Calculated properties

RPBE//r2SCAN+rVV10 predicts that the reaction O-H* + O-Ta(NMe2)4* → (O)2Ta(NMe2)3* + HNMe2 (later ligand exchange; following O-H* + Ta(NMe2)5 → O-Ta(NMe2)4* + HNMe2; the grafted Ta is bonded to two O of the surface) on hydroxylated m-ZrO2(001) with 7.5 bridging OH per nm² (1.07 nm² cell) (remark: not checked against measurements; other bonds change too) has a reaction energy (to the separated products) of -2.03 eV and a desorption energy of the gaseous product of -0.84 eV.